DFT results

## P2SeS (No. 9)
r²SCAN+D4 results
ΔEf: -0.10 eV per atom

## Rh6MgSi4 (No. 187)
DFT (r2SCAN) results
shear modulus G: 84 GPa
modulus of elasticity: 224 GPa

## WVNaCl6 (No. 149)
r²SCAN+U results
atomic volume: 25.6 Å^3/atom

## AuAl (P213)
DFT (r2SCAN) results
ΔEf: -0.31 eV per atom
measured: AuAl (β): formation enthalpy = -77.4 kJ/mol

## VNaCs2F6 (No. 166)
DFT (r2SCAN) results
atomic volume: 17.2 Å^3/atom

## CuLiO2 (No. 59)
DFT (r2SCAN) results
site magnetic moment (max.): 0.91 μB
saturation magnetization: 0.00 T
energy of the lowest non-ferromagnetic order relative to the ferromagnetic state: -99 meV per magnetic atom

## Pt7Ca12 (No. 204)
DFT (r2SCAN) results
mass per unit volume: 5.99 g/cm³
E_compound − E_competing phases: 166 meV atom⁻¹
cohesive energy: 4.11 eV per atom
density of states at the Fermi energy: 0.30 per eV per atom

## Rh2ErSi (No. 63), treated as non-magnetic
DFT-PBE results
remark: 4f levels left out
calculated bandgap energy: 0.00 eV